Calculations on ZnIn2S4 (space group P-42m) with r2SCAN yield a B0 of 46 GPa. Calculations on a cubic Mn₂FeSn(110) slab (space group F4̄3m) (film thickness 4.2 Å) with LDA yield a work function φ of 4.10 eV. Calculations on Sr_Pr in tetragonal PrNi₂Ge₂ (space group I4/mmm) (1 out of 5) with PBEsol (remark: doubtful) yield an electronic DOS in a window of about ±0.4 eV centered on the Fermi energy of 1.605 states/eV per atom and a total magnetic moment per cell of 8.275 Bohr magnetons. Calculations on Fe_Nb in tetragonal La₂NbO₅ (space group I4/m) (1 out of 4) with PBEsol yield a total magnetic moment per cell of 3 Bohr magnetons and a maximum local spin moment of 2.245 Bohr magnetons. With r2SCAN+D3(BJ), we obtain for a two-dimensional (2D) nanosheet of monoclinic scandium tantalate (space group P2/m) (3 layers thick) a valence band maximum below the vacuum level of 8.33 eV. With r2SCAN, we obtain for V_Hg× (site 1 of 2) in monoclinic MgCd₂Hg₂Te₅ (space group Cm) (30-atom supercell) a theoretical largest spacing between adjacent energy levels near the Fermi level of 0.984 eV and a theoretical HOMO-LUMO gap of 0.000 eV. With r2SCAN, we obtain for the (010) surface of CoNiTe4 (space group C2/m) (7.7 Å film) (remark: doubtful: it includes the strain energy of another functional's geometry) a surface energy of 0.71 J/m². Calculations on orthorhombic W₇Mo₅ (space group Cmmm) with r2SCAN-L yield an electronic DOS in a window of about ±0.4 eV centered on the Fermi energy of 0.549 states/eV per atom. Calculations on orthorhombic BaSr₇Pd₂Au₆ (space group Fmm2) with MACE-MPA-0 (machine-learned potential) yield an enthalpy of formation of -0.74 eV/atom. Calculations on As_S (next to 1 Mo and 2 Re) in orthorhombic NbMo₂ReS₈ (space group Pmm2) (1 out of 16) with r2SCAN (remark: doubtful: it includes the strain energy of another functional's geometry) yield a substitution energy of 0.32 eV. With r2SCAN+D4, we obtain for V_Al× in monoclinic AlBrI₂ (space group Cm) (relative to the pure elements, supercell of 36 atoms) (remark: doubtful: it includes the strain energy of another functional's geometry) a defect formation energy of 4.40 eV. With MS1, we obtain for the (001) surface of SrPtGe (space group P213) (9.9 Å film) a work function φ of 3.22 eV. With r2SCAN, we obtain for the (010) surface of FeIr3Zn2 (space group Cmmm) (6.3 Å film) a surface energy of 2.37 J/m². With PBEsol, we obtain for Pd_Nb× (8-fold site) in tetragonal Ta₅Nb₄Pd (space group P4/mmm) (relative to the pure elements, supercell of 40 atoms) a defect formation energy of -1.07 eV. Calculations on W_Hf in trigonal HfZrCTe (space group P3̄m1) (1 out of 8) with r2SCAN+SOC (remark: doubtful: it includes the strain energy of another functional's geometry) yield a substitution energy of 2.93 eV. With optB86b-vdW, we obtain for CaYIr (space group F-43m) a theoretical energy band gap of 0.00 eV.